Au2CdSe3SiTe (space group Cm, No. 8) / hybrid DFT (HSE06) / lowest zone-centre optic mode frequency (negative when imaginary) -29.18 cm^-1